Relaxed structures from a DFT study of these cases:
- an O vacancy with added 2 F near the interface of Al-doped HfO2/SiO2 on Si(001)
- an O vacancy near the interface of Al-doped HfO2/SiO2 on Si(001)

They can include metastable forms and reference structures, such as a clean host or a free molecule. Learned potentials proposed many of the starting structures, and made any amorphous part.

A periodic cell (Al4F2H4Hf30O129Si122), relaxed in r2SCAN:
291
Lattice="10.8885 0 0 0 10.8885 0 1.0586 -0.7859 38.2747" pbc="T T T"
O 2.982 2.791 0.13
Si 9.405 9.187 0.286
Si 1.96 1.548 0.394
Si 9.959 4.244 0.451
Si 1.227 6.497 0.516
Si 7.258 6.914 0.541
Si 6.465 0.761 0.562
Si 4.818 9.929 0.629
Si 4.107 3.841 0.653
Si 0.23 2.605 1.659
Si 0.109 8.127 1.732
Si 8.324 10.769 1.69
Si 5.646 2.578 1.844
Si 2.879 5.424 1.825
Si 8.417 5.359 1.828
Si 5.693 8.117 1.811
Si 2.999 10.844 1.773
Si 9.724 1.268 3.021
Si 1.559 9.467 3.046
Si 1.543 3.976 3.132
Si 7.027 3.987 3.125
Si 4.28 6.776 3.131
Si 4.266 1.293 3.244
Si 9.72 6.761 3.191
Si 7.061 9.426 3.197
Si 0.204 -0.063 4.423
Si 5.665 -0.087 4.525
Si 8.402 2.634 4.454
Si 2.901 2.668 4.541
Si 0.207 5.365 4.489
Si 5.652 5.378 4.46
Si 2.908 8.13 4.467
Si 8.379 8.084 4.57
Si 7.031 1.301 5.838
Si 4.295 4.036 5.842
Si 9.727 4.01 5.846
Si 1.573 6.739 5.827
Si 9.762 9.474 5.841
Si 1.536 1.286 5.853
Si 6.99 6.72 5.878
Si 4.272 9.459 5.865
Si 2.914 -0.059 7.219
Si 8.388 -0.058 7.185
Si 5.656 2.664 7.188
Si 11.083 2.659 7.215
Si 2.942 5.399 7.187
Si 8.367 5.364 7.223
Si 0.213 8.096 7.19
Si 5.629 8.096 7.224
Si 1.586 4.037 8.541
Si 7.015 9.488 8.544
Si 4.297 1.313 8.568
Si 9.723 1.29 8.564
Si 6.997 4.01 8.573
Si 4.27 6.74 8.581
Si 9.736 6.753 8.572
Si 1.548 9.453 8.562
Si 11.069 -0.082 9.917
Si 5.673 -0.043 9.93
Si 8.352 2.632 9.912
Si 2.928 2.679 9.918
Si 5.635 5.379 9.921
Si 11.136 5.4 9.914
Si 2.909 8.112 9.92
Si 8.363 8.138 9.914
Si 1.56 1.279 11.236
Si 9.757 3.993 11.191
Si 6.976 6.787 11.243
Si 4.28 9.475 11.246
Si 7.029 1.3 11.343
Si 4.289 4.026 11.302
Si 1.578 6.776 11.323
Si 9.696 9.493 11.324
Si 8.414 5.407 12.46
Si 2.95 -0.036 12.597
Si 11.053 2.597 12.575
Si 5.59 8.125 12.639
Si 5.658 2.678 12.674
Si 2.971 5.419 12.67
Si 11.079 8.151 12.666
Si 8.354 -0.061 12.766
Si 1.544 3.993 13.841
Si 7.061 4.142 13.872
Si 9.674 6.746 13.916
Si 4.298 1.298 14.022
Si 1.583 9.524 13.99
Si 9.741 1.313 14.123
Si 4.314 6.747 14.123
Si 6.912 9.462 14.076
Si 10.857 5.126 15.112
Si 2.745 2.556 15.225
Si 8.573 3.039 15.248
Si 6.267 5.902 15.209
Si 7.9 7.645 15.151
Si 0.601 0.272 15.377
Si 3.054 8.322 15.361
Si 5.279 10.554 15.439
O 9.748 4.084 15.715
O 1.653 1.455 15.772
O 4.166 9.418 15.841
H 3.354 3.244 16.392
O 0.795 5.695 16.378
O 7.749 2.671 16.611
H 8.269 7.95 16.554
O 2.301 7.798 16.721
O 6.271 5.402 16.779
O 5.706 0.281 16.877
O 11.204 10.512 16.858
Si 1.162 6.87 17.397
O 9.6 1.402 17.816
O 10.722 7.696 17.773
Si 8.229 2.199 18.08
O 4.084 5.45 18.108
Si 10.53 0.165 18.215
Si 5.67 5.698 18.238
Si 5.996 0.155 18.472
O 5.839 7.219 18.715
O 7.091 1.313 18.767
O 1.662 6.176 18.759
O 6.688 9.62 18.768
O 9.67 9.844 18.838
O 8.371 7.625 19.019
Si 9.851 8.244 19.009
O 8.527 3.399 19.119
Si 3.006 5.497 19.299
O 0.637 0.665 19.422
O 6.309 4.731 19.364
Si 6.901 8.182 19.442
O 4.744 0.395 19.451
O 2.788 3.935 19.739
Si 7.573 4.153 20.184
O 10.56 7.974 20.434
O 3.502 6.303 20.606
O 8.505 5.352 20.792
Si 10.999 0.756 20.946
O 9.376 0.962 20.916
O 6.755 8.17 21.051
O 6.74 0.149 21.348
Si 3.09 3.505 21.253
Hf 4.752 0.592 21.435
O 7.022 3.221 21.401
O 3.273 1.963 21.502
F 0.613 2.088 21.658
F 4.498 4.188 21.759
O 11.422 10.375 21.836
Si 8.198 0.438 21.866
O 2.117 4.374 22.214
Si 9.095 5.687 22.247
O 1.893 7.906 22.306
Hf 10.862 8.533 22.264
O 3.826 10.026 22.255
O 10.648 5.447 22.543
Hf 3.049 6.364 22.509
Al 7.581 8.468 22.512
O 8.778 9.862 22.518
O 8.954 7.307 22.655
O 8.042 1.323 23.239
O 5.227 1.565 23.34
O 8.145 4.817 23.273
Hf 6.768 2.971 23.362
Al 0.875 4.439 23.544
O 4.242 7.536 23.566
Hf 2.883 9.295 23.756
O 6.934 8.884 24.102
O 1.927 5.755 24.285
O 0.749 8.8 24.291
O 5.143 3.801 24.397
O 10.268 0.587 24.642
O 2.007 3.137 24.586
O 10.4 3.759 24.577
Hf 8.505 -0.297 24.682
O 2.699 0.315 24.687
Hf 3.835 2.137 24.794
Hf 8.757 5.018 25.241
O 6.929 6.118 25.316
Hf 5.581 7.837 25.288
Hf 11.208 2.074 25.43
O 7.539 3.343 25.36
O 3.965 9.171 25.507
O 10.194 6.266 25.766
O 7.551 0.781 25.901
O 4.314 6.216 25.991
O 9.264 9.275 26.032
Hf 2.482 5.197 26.107
Hf 10.988 8.128 26.062
Hf 5.713 4.676 26.177
O 4.457 1.228 26.493
O 3.84 3.709 26.642
Hf 2.987 -0.269 26.752
O 1.633 1.449 26.827
O 1.513 6.754 27.043
O 0.957 4.225 27.125
O 6.354 8.46 27.072
Hf 8.067 2.196 27.191
O 10.083 2.175 27.171
O 1.426 9.285 27.157
O 8.676 4.588 27.345
O 6.253 3.19 27.6
O 6.123 5.805 27.94
O 9.923 7.61 27.867
Hf 10.405 5.609 27.997
Hf 8.643 9.211 28.03
O 3.842 9.041 28.247
Hf 4.422 2.337 28.347
O 7.925 0.31 28.352
Hf 0.989 2.559 28.491
O 3.059 0.731 28.64
Hf 2.042 7.933 28.69
Hf 5.619 7.633 28.768
O 3.612 6.561 29.038
O 2.77 3.358 29.124
O 10.173 9.929 29.061
Hf 7.1 4.651 29.226
O 7.967 2.77 29.436
O 7.619 8.207 29.397
O 5.407 0.881 29.509
O 10.836 4.048 29.467
O 11.632 6.559 29.614
O 5.217 3.826 29.849
O 8.907 5.705 29.793
Hf 3.85 -0.599 29.95
Hf 7.398 1.021 30.096
O 1.865 9.431 30.145
Hf 3.606 4.974 30.247
O 11.7 1.477 30.282
O 6.443 6.263 30.479
O 5.044 8.642 30.51
Hf 10.928 -0.456 30.741
Al 8.075 7.045 30.779
Hf 10.919 5.314 31.044
O 8.911 0.16 31.149
O 1.963 4.821 31.456
O 3.807 -0.099 31.836
O 6.554 0.271 31.847
O 4.038 6.115 31.83
Al 1.205 2.167 31.899
O 7.479 8.22 32.036
O 9.464 6.585 32.055
O 10.09 9.137 32.233
Hf 5.424 7.603 32.294
O 10.87 3.439 32.356
O 0.926 7.041 32.534
O 11.455 0.633 32.629
O 2.747 2.45 32.631
Si 5.144 -0.015 32.699
Hf 7.975 9.997 32.767
Si 10.374 7.676 32.908
O 7.268 3.433 33.134
O 6.275 6.04 33.232
Hf 2.545 6.003 33.258
O 5.657 9.454 33.285
O 3.509 7.985 33.362
O 5.112 1.376 33.498
O 4.672 3.915 33.518
O 9.15 1.402 33.598
Si 3.929 2.474 33.712
Si 6.178 4.539 33.749
Si 10.679 0.919 34.032
Si 10.945 3.7 34.027
Si 8.285 2.709 34.201
O 1.056 4.901 34.216
O 10.102 7.957 34.502
O 11.403 2.236 34.644
O 9.41 3.84 34.557
O 7.611 -0.479 34.691
O 3.47 -0.448 34.669
Si 3.201 8.848 34.715
O 10.654 -0.37 34.98
O 3.478 5.845 35.006
O 1.62 8.612 34.987
O 3.495 2.109 35.245
O 6.591 4.556 35.296
O 7.479 2.046 35.422
Si 11.009 8.986 35.434
Si 7.069 0.52 35.847
Si 3.869 0.633 35.849
O 4.044 8.212 35.935
O 5.459 0.462 36.153
Si 3.908 6.635 36.327
Si 6.371 4.94 36.824
O 5.311 6.146 36.955
O 10.856 8.888 37.028
O 2.895 0.242 37.099
O 7.844 0.233 37.238
H 10.36 2.91 37.51
O 7.761 5.414 37.462
O 2.8 6.52 37.483
H 5.609 8.835 37.484
O 5.848 3.622 37.569
O 1.246 4.571 38.237
O 9.376 7.232 38.25

A periodic cell (Al4F2H4Hf30O129Si122), relaxed in r2SCAN:
291
Lattice="10.8885 0 0 0 10.8885 0 1.0586 -0.7859 38.2747" pbc="T T T"
O 3.004 2.798 0.131
Si 9.414 9.198 0.281
Si 1.977 1.561 0.404
Si 9.982 4.252 0.464
Si 1.245 6.51 0.526
Si 7.266 6.92 0.537
Si 6.472 0.769 0.554
Si 4.829 9.934 0.636
Si 4.125 3.852 0.654
Si 0.256 2.619 1.677
Si 0.128 8.145 1.734
Si 8.341 10.786 1.684
Si 3.019 -0.03 1.784
Si 5.669 2.59 1.845
Si 2.903 5.437 1.832
Si 8.434 5.371 1.83
Si 5.715 8.128 1.82
Si 9.748 1.276 3.029
Si 1.573 3.991 3.147
Si 7.054 3.995 3.133
Si 4.307 6.785 3.142
Si 1.583 9.478 3.056
Si 9.743 6.774 3.195
Si 7.088 9.441 3.201
Si 4.294 1.306 3.252
Si 0.234 -0.05 4.436
Si 5.698 -0.071 4.535
Si 8.434 2.647 4.465
Si 0.238 5.384 4.501
Si 5.685 5.391 4.472
Si 2.939 8.144 4.478
Si 2.936 2.684 4.555
Si 8.41 8.102 4.577
Si 1.611 6.755 5.843
Si 1.572 1.3 5.867
Si 7.068 1.313 5.853
Si 4.335 4.05 5.858
Si 9.764 4.024 5.859
Si 7.027 6.735 5.889
Si 4.309 9.473 5.877
Si 9.796 9.487 5.857
Si 2.956 -0.043 7.234
Si 8.429 -0.041 7.205
Si 0.237 2.677 7.232
Si 5.7 2.682 7.205
Si 2.988 5.418 7.205
Si 8.41 5.383 7.237
Si 0.254 8.114 7.208
Si 5.671 8.113 7.239
Si 4.343 1.329 8.582
Si 9.769 1.306 8.585
Si 7.048 4.026 8.592
Si 1.634 4.057 8.559
Si 4.324 6.754 8.604
Si 9.783 6.767 8.592
Si 1.593 9.469 8.581
Si 7.059 9.501 8.565
Si 11.12 -0.061 9.942
Si 5.722 -0.021 9.949
Si 2.981 2.7 9.934
Si 8.409 2.657 9.937
Si 0.298 5.417 9.937
Si 5.7 5.397 9.95
Si 2.957 8.126 9.937
Si 8.416 8.156 9.936
Si 9.822 4.008 11.229
Si 1.609 1.311 11.256
Si 4.349 4.04 11.321
Si 1.63 6.793 11.349
Si 7.055 6.796 11.279
Si 4.324 9.497 11.257
Si 7.087 1.321 11.363
Si 9.752 9.508 11.351
Si 8.512 5.429 12.52
Si 2.994 -0.007 12.608
Si 11.119 2.619 12.627
Si 5.647 8.148 12.634
Si 5.724 2.699 12.7
Si 3.024 5.426 12.687
Si 11.137 8.171 12.703
Si 8.423 -0.029 12.79
Si 1.621 4.006 13.901
Si 7.145 4.149 13.906
Si 4.355 1.308 14.03
Si 9.79 6.755 14.006
Si 1.622 9.575 14.014
Si 4.37 6.771 14.107
Si 6.976 9.479 14.063
Si 9.812 1.327 14.18
Si 10.985 5.133 15.244
Si 6.334 5.944 15.171
Si 7.969 7.679 15.15
Si 2.82 2.549 15.27
Si 8.661 3.061 15.308
Si 3.1 8.347 15.325
Si 5.337 10.55 15.42
Si 0.652 0.282 15.485
O 1.722 1.462 15.84
O 9.837 4.101 15.786
O 4.227 9.416 15.829
H 3.45 3.233 16.427
O 0.947 5.599 16.557
O 2.287 7.846 16.65
H 8.268 8.001 16.566
O 7.861 2.666 16.671
O 6.338 5.471 16.747
O 5.769 0.269 16.855
O 11.256 -0.341 16.984
Si 1.256 6.902 17.454
O 10.72 7.601 17.754
O 9.556 1.282 18.018
O 4.143 5.44 18.07
Si 8.229 2.173 18.164
Si 5.707 5.792 18.179
Si 10.55 0.081 18.374
Si 5.966 0.176 18.465
O 5.781 7.335 18.629
O 6.973 1.404 18.779
O 6.757 9.7 18.815
O 1.912 6.505 18.876
O 8.315 7.581 18.994
Si 9.844 8.083 19.021
O 9.75 9.697 18.959
O 8.51 3.368 19.212
O 6.387 4.885 19.314
Si 3.118 5.523 19.303
O 4.638 0.345 19.356
Si 6.875 8.221 19.418
O 2.574 4.023 19.51
O 0.611 0.519 19.648
Si 7.546 4.213 20.185
O 10.529 7.58 20.39
F 11.429 3.061 20.576
O 3.807 5.987 20.701
O 8.544 5.343 20.809
Si 2.089 3.308 20.854
O 9.307 0.936 21.023
O 6.683 8.176 21.023
Si 10.863 0.435 21.143
O 3.034 2.077 21.207
O 6.534 0.423 21.278
Hf 4.515 0.725 21.311
O 6.81 3.405 21.397
O 11.076 9.876 21.798
Si 7.991 0.531 21.866
O 2.043 4.365 22.126
O 2.053 7.669 22.214
Hf 10.969 7.988 22.231
O 3.674 10.112 22.193
F 0.66 1.359 22.254
Si 9.026 5.71 22.279
Al 7.466 8.475 22.51
O 8.418 9.971 22.54
O 10.622 5.635 22.63
Hf 3.224 6.177 22.556
O 8.847 7.324 22.66
O 7.89 1.425 23.248
O 5.009 1.687 23.242
Hf 6.627 3.039 23.332
O 8.108 4.812 23.278
Al 0.854 4.436 23.545
O 4.299 7.517 23.573
Hf 2.891 9.212 23.707
O 6.854 8.832 24.135
O 0.848 8.606 24.247
O 4.994 3.951 24.286
O 1.982 5.667 24.281
O 1.886 3.053 24.464
O 10.334 3.762 24.525
Hf 8.397 -0.306 24.63
O 10.171 0.531 24.607
O 2.652 0.272 24.659
Hf 3.7 2.141 24.75
O 7.383 3.38 25.343
Hf 8.703 5.013 25.257
O 6.889 6.116 25.327
Hf 5.553 7.835 25.331
Hf 11.116 2.033 25.351
O 3.936 9.164 25.492
O 10.146 6.277 25.718
O 7.453 0.784 25.87
O 4.268 6.243 26.033
Hf 10.925 8.152 26.029
O 9.195 9.269 25.98
Hf 5.657 4.662 26.148
Hf 2.455 5.248 26.152
O 4.385 1.237 26.454
O 3.772 3.703 26.583
Hf 2.932 -0.275 26.701
O 1.564 1.462 26.758
O 1.429 6.776 27.039
O 10.006 2.179 27.105
O 0.906 4.243 27.099
O 6.358 8.482 27.111
O 1.363 9.295 27.135
Hf 7.987 2.171 27.162
O 8.628 4.583 27.325
O 6.183 3.185 27.587
O 9.831 7.599 27.825
O 6.067 5.794 27.921
Hf 10.355 5.619 27.982
Hf 8.545 9.187 27.986
O 3.79 9.026 28.231
O 7.859 0.305 28.323
Hf 4.355 2.323 28.311
Hf 0.924 2.563 28.435
O 2.988 0.724 28.598
Hf 1.982 7.946 28.679
Hf 5.573 7.621 28.779
O 3.539 6.547 29.019
O 10.089 9.913 29.029
O 2.71 3.358 29.078
Hf 7.036 4.638 29.212
O 7.906 2.759 29.411
O 10.784 4.05 29.437
O 7.57 8.203 29.408
O 5.339 0.875 29.478
O 11.558 6.572 29.595
O 5.158 3.816 29.837
O 8.843 5.691 29.786
Hf 3.789 -0.597 29.919
Hf 7.336 1.012 30.07
O 1.804 9.44 30.119
O 11.64 1.483 30.238
Hf 3.548 4.964 30.232
O 6.38 6.262 30.46
O 4.979 8.637 30.501
Hf 10.853 -0.452 30.698
Al 8.022 7.036 30.774
Hf 10.861 5.309 31.023
O 8.85 0.164 31.125
O 1.905 4.821 31.43
O 3.75 -0.102 31.808
O 6.495 0.261 31.819
O 3.984 6.107 31.817
Al 1.159 2.164 31.861
O 9.415 6.583 32.041
O 7.422 8.209 32.033
O 10.031 9.138 32.209
O 10.822 3.435 32.329
Hf 5.369 7.598 32.286
O 11.767 7.045 32.514
O 11.408 0.63 32.59
O 2.698 2.456 32.609
Si 5.087 -0.019 32.672
Hf 7.92 9.993 32.747
Si 10.328 7.68 32.888
O 7.224 3.425 33.115
Hf 2.494 6.006 33.246
O 6.225 6.032 33.217
O 3.466 7.985 33.346
O 5.602 9.456 33.27
O 5.058 1.371 33.471
O 4.631 3.91 33.52
O 9.109 1.393 33.575
Si 3.88 2.471 33.696
Si 6.139 4.532 33.74
Si 10.642 0.911 33.999
Si 10.904 3.691 33.999
Si 8.245 2.701 34.179
O 1.013 4.894 34.192
O 9.37 3.831 34.533
O 10.066 7.96 34.485
O 11.366 2.228 34.612
O 7.574 -0.489 34.674
O 3.419 -0.447 34.666
Si 3.166 8.846 34.704
O 10.63 -0.374 34.953
O 3.432 5.854 34.994
O 1.588 8.595 34.977
O 3.453 2.104 35.231
O 6.581 4.554 35.282
O 7.442 2.037 35.401
Si 10.979 8.984 35.418
Si 7.037 0.512 35.832
Si 3.836 0.632 35.84
O 4.026 8.216 35.914
O 5.428 0.456 36.132
Si 3.892 6.639 36.31
Si 6.371 4.952 36.81
O 5.303 6.152 36.919
O 10.835 8.898 37.013
O 2.884 0.254 37.111
O 7.819 0.232 37.222
H 10.389 2.912 37.522
O 7.757 5.439 37.45
O 2.806 6.529 37.486
H 5.609 8.833 37.493
O 5.859 3.637 37.569
O 1.268 4.579 38.251
O 9.393 7.233 38.255

A periodic cell (Al4F2H4Hf30O129Si122), relaxed in r2SCAN:
291
Lattice="10.8885 0 0 0 10.8885 0 1.0586 -0.7859 38.2747" pbc="T T T"
O 2.981 2.792 0.13
Si 9.404 9.187 0.286
Si 1.96 1.548 0.394
Si 9.958 4.244 0.451
Si 1.226 6.497 0.516
Si 7.258 6.914 0.541
Si 6.464 0.761 0.562
Si 4.818 9.929 0.628
Si 4.106 3.84 0.652
Si 0.229 2.605 1.659
Si 0.108 8.127 1.732
Si 8.324 10.769 1.69
Si 5.646 2.578 1.844
Si 2.878 5.424 1.825
Si 8.416 5.359 1.828
Si 5.692 8.117 1.81
Si 2.998 10.844 1.773
Si 9.723 1.268 3.021
Si 1.559 9.467 3.046
Si 1.543 3.976 3.132
Si 7.026 3.987 3.125
Si 4.279 6.776 3.131
Si 4.265 1.293 3.244
Si 9.72 6.761 3.191
Si 7.061 9.426 3.197
Si 0.204 -0.063 4.423
Si 5.665 -0.087 4.524
Si 8.401 2.634 4.454
Si 2.901 2.668 4.541
Si 0.206 5.365 4.489
Si 5.651 5.378 4.46
Si 2.908 8.13 4.467
Si 8.378 8.084 4.569
Si 7.031 1.301 5.838
Si 4.295 4.036 5.842
Si 9.727 4.01 5.846
Si 1.573 6.739 5.827
Si 9.761 9.474 5.841
Si 1.536 1.286 5.853
Si 6.99 6.72 5.878
Si 4.272 9.459 5.864
Si 2.914 -0.059 7.219
Si 8.388 -0.058 7.185
Si 5.655 2.664 7.188
Si 11.083 2.659 7.214
Si 2.942 5.399 7.187
Si 8.367 5.364 7.223
Si 0.212 8.096 7.19
Si 5.629 8.096 7.223
Si 1.586 4.037 8.541
Si 7.015 9.487 8.544
Si 4.297 1.312 8.567
Si 9.723 1.29 8.563
Si 6.997 4.01 8.572
Si 4.27 6.74 8.58
Si 9.736 6.753 8.571
Si 1.548 9.452 8.562
Si 11.069 -0.082 9.916
Si 5.673 -0.043 9.93
Si 8.352 2.632 9.911
Si 2.928 2.679 9.918
Si 5.635 5.379 9.921
Si 11.136 5.4 9.913
Si 2.909 8.112 9.92
Si 8.363 8.138 9.913
Si 1.56 1.279 11.235
Si 9.757 3.992 11.19
Si 6.976 6.787 11.243
Si 4.28 9.475 11.245
Si 7.029 1.3 11.343
Si 4.289 4.026 11.301
Si 1.579 6.775 11.323
Si 9.697 9.493 11.323
Si 8.414 5.406 12.459
Si 2.95 -0.037 12.596
Si 11.054 2.596 12.574
Si 5.59 8.125 12.64
Si 5.658 2.678 12.674
Si 2.971 5.419 12.67
Si 11.08 8.151 12.666
Si 8.355 -0.062 12.766
Si 1.543 3.993 13.841
Si 7.061 4.141 13.872
Si 9.674 6.746 13.914
Si 4.298 1.297 14.021
Si 1.583 9.523 13.99
Si 9.742 1.313 14.122
Si 4.314 6.747 14.123
Si 6.913 9.462 14.076
Si 10.856 5.126 15.11
Si 2.745 2.556 15.224
Si 8.573 3.039 15.248
Si 6.268 5.901 15.209
Si 7.9 7.644 15.151
Si 0.601 0.272 15.376
Si 3.055 8.321 15.362
Si 5.279 10.554 15.439
O 9.748 4.084 15.714
O 1.653 1.455 15.771
O 4.167 9.418 15.841
H 3.353 3.244 16.392
O 0.794 5.697 16.375
O 7.751 2.67 16.611
H 8.27 7.948 16.553
O 2.301 7.799 16.721
O 6.271 5.402 16.779
O 5.705 0.282 16.877
O 11.203 10.512 16.858
Si 1.162 6.87 17.396
O 9.603 1.405 17.819
O 10.722 7.696 17.773
Si 8.23 2.199 18.081
O 4.083 5.452 18.106
Si 10.53 0.165 18.215
Si 5.669 5.698 18.238
Si 5.996 0.156 18.472
O 5.839 7.218 18.715
O 7.093 1.312 18.766
O 1.659 6.173 18.758
O 6.687 9.62 18.768
O 9.668 9.844 18.837
O 8.37 7.625 19.019
Si 9.85 8.244 19.009
O 8.524 3.4 19.12
Si 3.005 5.498 19.298
O 0.639 0.661 19.422
O 6.306 4.73 19.364
Si 6.9 8.182 19.442
O 4.745 0.397 19.452
O 2.792 3.936 19.74
Si 7.57 4.153 20.185
O 10.559 7.975 20.434
O 3.5 6.307 20.603
O 8.502 5.352 20.793
Si 11.002 0.753 20.946
O 9.378 0.961 20.916
O 6.755 8.171 21.051
O 6.742 0.149 21.349
Si 3.091 3.508 21.254
Hf 4.755 0.593 21.436
O 7.018 3.222 21.401
O 3.279 1.967 21.506
F 0.617 2.085 21.657
F 4.494 4.199 21.766
O 11.423 10.373 21.837
Si 8.2 0.438 21.866
O 2.112 4.375 22.212
Si 9.092 5.688 22.247
O 1.894 7.906 22.306
Hf 10.862 8.531 22.264
O 3.826 10.028 22.254
O 10.646 5.451 22.544
Hf 3.051 6.364 22.507
Al 7.58 8.469 22.512
O 8.779 9.862 22.519
O 8.952 7.307 22.655
O 8.044 1.323 23.239
O 5.23 1.563 23.343
O 8.145 4.816 23.273
Hf 6.769 2.971 23.364
Al 0.874 4.442 23.543
O 4.243 7.537 23.565
Hf 2.883 9.295 23.755
O 6.934 8.885 24.102
O 1.928 5.757 24.284
O 0.749 8.799 24.291
O 5.144 3.8 24.398
O 10.269 0.588 24.643
O 2.009 3.139 24.588
O 10.401 3.76 24.576
Hf 8.507 -0.297 24.682
O 2.7 0.315 24.687
Hf 3.836 2.136 24.795
Hf 8.756 5.018 25.241
O 6.93 6.118 25.316
Hf 5.581 7.837 25.288
Hf 11.209 2.075 25.43
O 7.54 3.343 25.361
O 3.965 9.171 25.506
O 10.195 6.266 25.767
O 7.552 0.781 25.901
O 4.314 6.216 25.99
O 9.265 9.275 26.032
Hf 2.483 5.196 26.105
Hf 10.988 8.128 26.062
Hf 5.713 4.676 26.177
O 4.458 1.227 26.494
O 3.84 3.709 26.643
Hf 2.987 -0.269 26.752
O 1.634 1.449 26.827
O 1.513 6.753 27.043
O 0.957 4.224 27.124
O 6.354 8.459 27.072
Hf 8.068 2.196 27.191
O 10.083 2.176 27.171
O 1.426 9.284 27.157
O 8.676 4.588 27.345
O 6.253 3.189 27.601
O 6.123 5.805 27.94
O 9.924 7.61 27.867
Hf 10.405 5.608 27.997
Hf 8.644 9.211 28.03
O 3.842 9.041 28.247
Hf 4.422 2.337 28.347
O 7.926 0.31 28.352
Hf 0.989 2.559 28.492
O 3.059 0.73 28.64
Hf 2.043 7.932 28.69
Hf 5.619 7.633 28.769
O 3.612 6.561 29.038
O 2.77 3.357 29.125
O 10.173 9.929 29.061
Hf 7.1 4.651 29.227
O 7.967 2.77 29.436
O 7.62 8.207 29.397
O 5.407 0.881 29.509
O 10.836 4.048 29.467
O 11.633 6.559 29.614
O 5.217 3.826 29.849
O 8.907 5.705 29.794
Hf 3.85 -0.599 29.95
Hf 7.398 1.021 30.096
O 1.866 9.43 30.145
Hf 3.606 4.974 30.247
O 11.7 1.477 30.282
O 6.444 6.263 30.479
O 5.044 8.642 30.51
Hf 10.929 -0.456 30.742
Al 8.075 7.045 30.779
Hf 10.919 5.314 31.044
O 8.911 0.159 31.149
O 1.963 4.821 31.456
O 3.807 -0.099 31.836
O 6.554 0.271 31.848
O 4.038 6.115 31.83
Al 1.205 2.167 31.899
O 7.479 8.22 32.036
O 9.463 6.584 32.055
O 10.09 9.137 32.234
Hf 5.424 7.603 32.294
O 10.87 3.439 32.356
O 0.926 7.041 32.534
O 11.455 0.632 32.629
O 2.747 2.45 32.632
Si 5.144 -0.015 32.699
Hf 7.975 9.997 32.767
Si 10.374 7.675 32.908
O 7.268 3.433 33.134
O 6.275 6.04 33.232
Hf 2.545 6.003 33.258
O 5.657 9.454 33.285
O 3.509 7.985 33.362
O 5.112 1.376 33.498
O 4.672 3.915 33.518
O 9.15 1.402 33.598
Si 3.929 2.474 33.712
Si 6.177 4.539 33.749
Si 10.679 0.919 34.032
Si 10.945 3.7 34.027
Si 8.285 2.709 34.201
O 1.056 4.901 34.216
O 10.102 7.956 34.502
O 11.403 2.235 34.644
O 9.409 3.84 34.557
O 7.611 -0.479 34.691
O 3.469 -0.448 34.669
Si 3.201 8.848 34.715
O 10.653 -0.37 34.98
O 3.478 5.845 35.006
O 1.62 8.612 34.987
O 3.495 2.109 35.245
O 6.59 4.555 35.296
O 7.479 2.046 35.422
Si 11.009 8.986 35.434
Si 7.068 0.52 35.847
Si 3.869 0.633 35.849
O 4.044 8.212 35.935
O 5.459 0.462 36.153
Si 3.908 6.635 36.328
Si 6.37 4.94 36.824
O 5.311 6.146 36.955
O 10.856 8.888 37.028
O 2.895 0.242 37.099
O 7.844 0.233 37.238
H 10.359 2.911 37.509
O 7.761 5.413 37.462
O 2.8 6.52 37.483
H 5.608 8.835 37.484
O 5.847 3.622 37.569
O 1.245 4.571 38.237
O 9.375 7.232 38.249
